DFT results

AlH₂I adsorbed on RhAl(110) exposing both Al and Rh atoms
functional: RPBE//rev-vdW-DF2
remark: the same calculation in rev-vdW-DF2 missed its lab check on binding energies; a bond is so stretched that an adsorbate may be little more than its pieces; some starts fell apart, so it may be short-lived
free energy of adsorption with harmonic vibrational contributions at 200 °C and 10 Pa: -1.38 eV
free energy of adsorption with harmonic vibrational contributions at 300 °C and 10 Pa: -1.14 eV
free energy of adsorption with harmonic vibrational contributions at 400 °C and 10 Pa: -0.89 eV

SiH₂I₂/MoSi₂(101̄1) (hexagonal phase, Si termination)
functional: r2SCAN+rVV10//rev-vdW-DF2
remark: the same calculation in rev-vdW-DF2 missed its lab check on binding energies
free energy of adsorption with harmonic vibrational contributions at 200 °C and 10 Pa: 0.65 eV
free energy of adsorption with harmonic vibrational contributions at 300 °C and 10 Pa: 0.91 eV
free energy of adsorption with harmonic vibrational contributions at 400 °C and 10 Pa: 1.16 eV

Al(CH₃)₃ adsorbed on CoAl(110) exposing both Al and Co atoms
functional: r2SCAN+rVV10//rev-vdW-DF2
remark: the same calculation in rev-vdW-DF2 missed its lab check on binding energies; some starts fell apart, so it may be short-lived; the slab's lower magnetic state isn't used
free energy of adsorption with harmonic vibrational contributions at 200 °C and 10 Pa: -0.26 eV
free energy of adsorption with harmonic vibrational contributions at 300 °C and 10 Pa: 0.03 eV
free energy of adsorption with harmonic vibrational contributions at 400 °C and 10 Pa: 0.32 eV

Ni(111) with adsorbed Zn(C₂H₅)₂
functional: optB88-vdW//rev-vdW-DF2
remark: the same calculation in rev-vdW-DF2 missed its lab check on binding energies; some starts fell apart, so it may be short-lived
free energy of adsorption with harmonic vibrational contributions at 200 °C and 10 Pa: 0.03 eV
free energy of adsorption with harmonic vibrational contributions at 300 °C and 10 Pa: 0.28 eV
free energy of adsorption with harmonic vibrational contributions at 400 °C and 10 Pa: 0.53 eV

Al(C2H5)I2 adsorbed on Al-terminated γ-TiAl(110)
functional: optB88-vdW//rev-vdW-DF2
remark: the same calculation in rev-vdW-DF2 missed its lab check on binding energies; some starts fell apart, so it may be short-lived
free energy of adsorption with harmonic vibrational contributions at 200 °C and 10 Pa: -0.57 eV
free energy of adsorption with harmonic vibrational contributions at 300 °C and 10 Pa: -0.29 eV
free energy of adsorption with harmonic vibrational contributions at 400 °C and 10 Pa: -0.01 eV

Hacac/Cu(111), Hacac: acetylacetone (enol)
functional: rev-vdW-DF2
remark: this method missed its lab check on binding energies
free energy of adsorption with harmonic vibrational contributions at 200 °C and 10 Pa: 0.65 eV
free energy of adsorption with harmonic vibrational contributions at 300 °C and 10 Pa: 0.89 eV
free energy of adsorption with harmonic vibrational contributions at 400 °C and 10 Pa: 1.13 eV

single-atom I adsorbate on the Rh(111) facet
functional: RPBE//rev-vdW-DF2
remark: the same calculation in rev-vdW-DF2 missed its lab check on binding energies
free energy of adsorption with harmonic vibrational contributions at 200 °C and 10 Pa: -1.63 eV
free energy of adsorption with harmonic vibrational contributions at 300 °C and 10 Pa: -1.42 eV
free energy of adsorption with harmonic vibrational contributions at 400 °C and 10 Pa: -1.21 eV

W(110) with adsorbed SiCl₃CH₃
functional: rev-vdW-DF2
remark: this method missed its lab check on binding energies
free energy of adsorption with harmonic vibrational contributions at 200 °C and 10 Pa: 0.58 eV
free energy of adsorption with harmonic vibrational contributions at 300 °C and 10 Pa: 0.82 eV
free energy of adsorption with harmonic vibrational contributions at 400 °C and 10 Pa: 1.06 eV

SiH3F adsorbed on Si-terminated Mo3Si(110)
functional: RPBE//rev-vdW-DF2
remark: the same calculation in rev-vdW-DF2 missed its lab check on binding energies
free energy of adsorption with harmonic vibrational contributions at 200 °C and 10 Pa: 0.27 eV
free energy of adsorption with harmonic vibrational contributions at 300 °C and 10 Pa: 0.53 eV
free energy of adsorption with harmonic vibrational contributions at 400 °C and 10 Pa: 0.78 eV

SiH₃I adsorbate on Ni-terminated δ-Ni₂Si(100) (lattice axes b < a < c)
functional: r2SCAN+rVV10//rev-vdW-DF2
remark: the same calculation in rev-vdW-DF2 missed its lab check on binding energies
free energy of adsorption with harmonic vibrational contributions at 200 °C and 10 Pa: -1.37 eV
free energy of adsorption with harmonic vibrational contributions at 300 °C and 10 Pa: -1.12 eV
free energy of adsorption with harmonic vibrational contributions at 400 °C and 10 Pa: -0.86 eV

Al(CH3CH(CH2)CH3)2(acac) adsorbed on Al-terminated RuAl(100), acac: acetylacetonate
functional: rev-vdW-DF2
remark: this method missed its lab check on binding energies
free energy of adsorption with harmonic vibrational contributions at 200 °C and 10 Pa: -1.27 eV
free energy of adsorption with harmonic vibrational contributions at 300 °C and 10 Pa: -0.92 eV
free energy of adsorption with harmonic vibrational contributions at 400 °C and 10 Pa: -0.57 eV

HCN adsorbed on Si/Ti-terminated C54-TiSi2(131) (axes a < b < c)
functional: r2SCAN+rVV10//rev-vdW-DF2
remark: the same calculation in rev-vdW-DF2 missed its lab check on binding energies; the surface itself rearranges
free energy of adsorption with harmonic vibrational contributions at 200 °C and 10 Pa: -0.93 eV
free energy of adsorption with harmonic vibrational contributions at 300 °C and 10 Pa: -0.67 eV
free energy of adsorption with harmonic vibrational contributions at 400 °C and 10 Pa: -0.41 eV

CH₃Cl/IrSi(011), Si-terminated, axes b < a < c
functional: optB88-vdW//rev-vdW-DF2
remark: the same calculation in rev-vdW-DF2 missed its lab check on binding energies
free energy of adsorption with harmonic vibrational contributions at 200 °C and 10 Pa: 0.58 eV
free energy of adsorption with harmonic vibrational contributions at 300 °C and 10 Pa: 0.79 eV
free energy of adsorption with harmonic vibrational contributions at 400 °C and 10 Pa: 0.99 eV

SiH(CH3)3 adsorbed on Mo(110)
functional: r2SCAN+rVV10//rev-vdW-DF2
remark: the same calculation in rev-vdW-DF2 missed its lab check on binding energies; some starts fell apart, so it may be short-lived
free energy of adsorption with harmonic vibrational contributions at 200 °C and 10 Pa: 0.58 eV
free energy of adsorption with harmonic vibrational contributions at 300 °C and 10 Pa: 0.81 eV
free energy of adsorption with harmonic vibrational contributions at 400 °C and 10 Pa: 1.03 eV

AlHF2 adsorbed on Al/Ni-terminated NiAl(110)
functional: rev-vdW-DF2
remark: this method missed its lab check on binding energies
free energy of adsorption with harmonic vibrational contributions at 200 °C and 10 Pa: -0.61 eV
free energy of adsorption with harmonic vibrational contributions at 300 °C and 10 Pa: -0.35 eV
free energy of adsorption with harmonic vibrational contributions at 400 °C and 10 Pa: -0.10 eV

NHNH* on the Mo/N-terminated β-Mo₂N(001) surface
functional: rev-vdW-DF2
remark: this method missed its lab check on binding energies
free energy of adsorption with harmonic vibrational contributions at 200 °C and 10 Pa: -2.28 eV
free energy of adsorption with harmonic vibrational contributions at 300 °C and 10 Pa: -2.01 eV
free energy of adsorption with harmonic vibrational contributions at 400 °C and 10 Pa: -1.74 eV

Al(N(CH₃)₂)(C₂H₅)₂ on the Al-terminated Al₃Ti(110) surface
functional: r2SCAN+rVV10//rev-vdW-DF2
remark: the same calculation in rev-vdW-DF2 missed its lab check on binding energies; some starts fell apart, so it may be short-lived
free energy of adsorption with harmonic vibrational contributions at 200 °C and 10 Pa: -0.47 eV
free energy of adsorption with harmonic vibrational contributions at 300 °C and 10 Pa: -0.16 eV
free energy of adsorption with harmonic vibrational contributions at 400 °C and 10 Pa: 0.14 eV

adsorbed SiH₃CH₃ on the silicon-terminated (210) surface of HfSi (indexed with b < c < a)
functional: RPBE//rev-vdW-DF2
remark: the same calculation in rev-vdW-DF2 missed its lab check on binding energies
free energy of adsorption with harmonic vibrational contributions at 200 °C and 10 Pa: 0.74 eV
free energy of adsorption with harmonic vibrational contributions at 300 °C and 10 Pa: 0.99 eV
free energy of adsorption with harmonic vibrational contributions at 400 °C and 10 Pa: 1.24 eV

Co(acac)3 adsorbed on Si-terminated CoSi2(111), acac: acetylacetonate
functional: optB88-vdW//rev-vdW-DF2
remark: the same calculation in rev-vdW-DF2 missed its lab check on binding energies
free energy of adsorption with harmonic vibrational contributions at 200 °C and 10 Pa: 0.58 eV
free energy of adsorption with harmonic vibrational contributions at 300 °C and 10 Pa: 0.93 eV
free energy of adsorption with harmonic vibrational contributions at 400 °C and 10 Pa: 1.28 eV

CH3CHCHC(CH3)O adsorbed on Al/Sc-terminated Al3Sc(111)
functional: RPBE//rev-vdW-DF2
remark: the same calculation in rev-vdW-DF2 missed its lab check on binding energies
free energy of adsorption with harmonic vibrational contributions at 200 °C and 10 Pa: 0.67 eV
free energy of adsorption with harmonic vibrational contributions at 300 °C and 10 Pa: 0.97 eV
free energy of adsorption with harmonic vibrational contributions at 400 °C and 10 Pa: 1.27 eV

Pt(111) with adsorbed CO₂
functional: r2SCAN+rVV10//rev-vdW-DF2
remark: the same calculation in rev-vdW-DF2 missed its lab check on binding energies
free energy of adsorption with harmonic vibrational contributions at 200 °C and 10 Pa: 0.68 eV
free energy of adsorption with harmonic vibrational contributions at 300 °C and 10 Pa: 0.87 eV
free energy of adsorption with harmonic vibrational contributions at 400 °C and 10 Pa: 1.05 eV

CH₂CO adsorbed on RhSi(011) (MnP type, b < a < c setting) with Si termination
functional: r2SCAN+rVV10//rev-vdW-DF2
remark: the same calculation in rev-vdW-DF2 missed its lab check on binding energies
free energy of adsorption with harmonic vibrational contributions at 200 °C and 10 Pa: -0.54 eV
free energy of adsorption with harmonic vibrational contributions at 300 °C and 10 Pa: -0.25 eV
free energy of adsorption with harmonic vibrational contributions at 400 °C and 10 Pa: 0.03 eV

Ir(211) with adsorbed CH₃
functional: RPBE//rev-vdW-DF2
remark: the same calculation in rev-vdW-DF2 missed its lab check on binding energies
free energy of adsorption with harmonic vibrational contributions at 200 °C and 10 Pa: -0.96 eV
free energy of adsorption with harmonic vibrational contributions at 300 °C and 10 Pa: -0.71 eV
free energy of adsorption with harmonic vibrational contributions at 400 °C and 10 Pa: -0.47 eV

AlHCl2 adsorbed on Al-terminated Al3Ta(110)
functional: rev-vdW-DF2
remark: this method missed its lab check on binding energies
free energy of adsorption with harmonic vibrational contributions at 200 °C and 10 Pa: -0.88 eV
free energy of adsorption with harmonic vibrational contributions at 300 °C and 10 Pa: -0.61 eV
free energy of adsorption with harmonic vibrational contributions at 400 °C and 10 Pa: -0.36 eV

NbI₅ adspecies on the Si termination of NbSi₂(101̄2)
functional: optB88-vdW//rev-vdW-DF2
remark: the same calculation in rev-vdW-DF2 missed its lab check on binding energies; some starts fell apart, so it may be short-lived
free energy of adsorption with harmonic vibrational contributions at 200 °C and 10 Pa: -1.86 eV
free energy of adsorption with harmonic vibrational contributions at 300 °C and 10 Pa: -1.57 eV
free energy of adsorption with harmonic vibrational contributions at 400 °C and 10 Pa: -1.28 eV

Ru(tmm)(CO)3 adsorbed on Ru/Si-terminated CsCl-type RuSi(110), tmm: trimethylenemethane
functional: optB88-vdW//rev-vdW-DF2
remark: the same calculation in rev-vdW-DF2 missed its lab check on binding energies
free energy of adsorption with harmonic vibrational contributions at 200 °C and 10 Pa: 0.70 eV
free energy of adsorption with harmonic vibrational contributions at 300 °C and 10 Pa: 0.96 eV
free energy of adsorption with harmonic vibrational contributions at 400 °C and 10 Pa: 1.20 eV

SiF3N(CH3)2 adsorbed on Co/Si-terminated CoSi(100)
functional: optB88-vdW//rev-vdW-DF2
remark: the same calculation in rev-vdW-DF2 missed its lab check on binding energies
free energy of adsorption with harmonic vibrational contributions at 200 °C and 10 Pa: 0.44 eV
free energy of adsorption with harmonic vibrational contributions at 300 °C and 10 Pa: 0.72 eV
free energy of adsorption with harmonic vibrational contributions at 400 °C and 10 Pa: 1.00 eV

SiH3N(C(CH3)(NCH3))(CH3) adsorbed on Ru(10-15)
functional: r2SCAN+rVV10//rev-vdW-DF2
remark: the same calculation in rev-vdW-DF2 missed its lab check on binding energies
free energy of adsorption with harmonic vibrational contributions at 200 °C and 10 Pa: -3.69 eV
free energy of adsorption with harmonic vibrational contributions at 300 °C and 10 Pa: -3.34 eV
free energy of adsorption with harmonic vibrational contributions at 400 °C and 10 Pa: -3.00 eV

Co(0001) with adsorbed AlHCl₂
functional: RPBE//rev-vdW-DF2
remark: the same calculation in rev-vdW-DF2 missed its lab check on binding energies; a bond is so stretched that an adsorbate may be little more than its pieces; some starts fell apart, so it may be short-lived
free energy of adsorption with harmonic vibrational contributions at 200 °C and 10 Pa: 0.66 eV
free energy of adsorption with harmonic vibrational contributions at 300 °C and 10 Pa: 0.91 eV
free energy of adsorption with harmonic vibrational contributions at 400 °C and 10 Pa: 1.15 eV

CH3CH(CH3)CH3 adsorbed on N/Ti-terminated TiN(100)
functional: r2SCAN+rVV10//rev-vdW-DF2
remark: the same calculation in rev-vdW-DF2 missed its lab check on binding energies
free energy of adsorption with harmonic vibrational contributions at 200 °C and 10 Pa: 0.60 eV
free energy of adsorption with harmonic vibrational contributions at 300 °C and 10 Pa: 0.82 eV
free energy of adsorption with harmonic vibrational contributions at 400 °C and 10 Pa: 1.03 eV

adsorbed Si₃H₈ on the silicon-terminated (210) surface of TiSi (indexed with b < c < a)
functional: rev-vdW-DF2
remark: this method missed its lab check on binding energies; an adsorbate has partly split
free energy of adsorption with harmonic vibrational contributions at 200 °C and 10 Pa: -0.89 eV
free energy of adsorption with harmonic vibrational contributions at 300 °C and 10 Pa: -0.57 eV
free energy of adsorption with harmonic vibrational contributions at 400 °C and 10 Pa: -0.26 eV

NO adspecies on the Si termination of NiSi₂(111)
functional: r2SCAN+rVV10//rev-vdW-DF2
remark: the same calculation in rev-vdW-DF2 missed its lab check on binding energies; the surface itself rearranges
free energy of adsorption with harmonic vibrational contributions at 200 °C and 10 Pa: -0.14 eV
free energy of adsorption with harmonic vibrational contributions at 300 °C and 10 Pa: 0.12 eV
free energy of adsorption with harmonic vibrational contributions at 400 °C and 10 Pa: 0.39 eV